Simulation summary

tantalum oxide nitride (Pmn2_1) was studied in DFT (r2SCAN), where its density equals 11.24 g/cm³ and its energy above competing phases equals 92 meV/atom. rhenium(IV) chloride (Cmce) was studied in r2SCAN+rVV10, where its largest atomic moment equals 1.55 μB, its magnetisation equals 0.00 T and its lead of parallel spins over the best other order equals -86.1 meV per magnetic atom. Within r2SCAN+rVV10, Rb3Au2Cl (Cmcm) is found to have a volume of 34.3 Å³/atom. When CoAs (CoP type, Pnma) is measured, the formation enthalpy is -13.6 kcal/mol (298 K). cobalt monoarsenide (P6_3/mmc) was studied in DFT (r2SCAN), where its formation energy equals -0.16 eV/atom.